Simulation summary

Within r2SCAN+rVV10, a freestanding (0001)-oriented film of wurtzite AlN (P63mc, 6 cation layers thick) (2×2 cell, with 3 × (Cl⁻ added on the positive face and H⁺ added on the negative face) per 33 Å² cell) (remark: not checked against measurements) is found to have a surface stress component parallel to the 6.20 Å lattice vector (positive = tensile) of 1.33 N/m, a surface stress f⊥ (perpendicular to the 6.20 Å cell edge, positive for tension) of 0.73 N/m and an absolute shear surface stress along the 6.20 Å lattice vector of 0.01 N/m.